DFT results

r2SCAN+rVV10 predicts that a free-standing (001) slab of tetragonal (P42/nmc) Hf0.5Zr0.5O2 with 6 cation layers (indexed on a 3.6 × 3.6 × 5.2 Å cell, Hf and Zr in alternate planes, with 4 H2O taken up on each face per 26 Å² cell) (remark: not checked against measurements; it may have no barrier to the lower form; some molecules are loosely bound and turn easily; sensitive to the arrangement of H; only metastable) has a mean metal–ligand bond distance ⟨d⟩ in metal layer 1 numbered from the termination with the higher vacuum level of 2.153 Å, a mean metal–ligand bond distance ⟨d⟩ in metal layer 2 numbered from the termination with the higher vacuum level of 2.150 Å, a mean metal–ligand bond distance ⟨d⟩ in metal layer 3 numbered from the termination with the higher vacuum level of 2.150 Å, a mean metal–ligand bond distance ⟨d⟩ in metal layer 4 numbered from the termination with the higher vacuum level of 2.150 Å, a mean metal–ligand bond distance ⟨d⟩ in metal layer 5 numbered from the termination with the higher vacuum level of 2.150 Å and a mean metal–ligand bond distance ⟨d⟩ in metal layer 6 numbered from the termination with the higher vacuum level of 2.155 Å. r2SCAN+rVV10 gives a free-standing (110) film of 8 cation layers cut from cubic (fluorite, Fm-3m) CeO2 (with 2 HCl taken up on each face per 42 Å² cell) (remark: not checked against measurements; sensitive to the arrangement of H) a mean metal–ligand bond distance ⟨d⟩ in metal layer 1 numbered from the termination with the higher vacuum level of 2.348 Å, a mean metal–ligand bond distance ⟨d⟩ in metal layer 2 numbered from the termination with the higher vacuum level of 2.356 Å, a mean metal–ligand bond distance ⟨d⟩ in metal layer 3 numbered from the termination with the higher vacuum level of 2.352 Å, a mean metal–ligand bond distance ⟨d⟩ in metal layer 4 numbered from the termination with the higher vacuum level of 2.349 Å, a mean metal–ligand bond distance ⟨d⟩ in metal layer 5 numbered from the termination with the higher vacuum level of 2.349 Å and a mean metal–ligand bond distance ⟨d⟩ in metal layer 6 numbered from the termination with the higher vacuum level of 2.352 Å.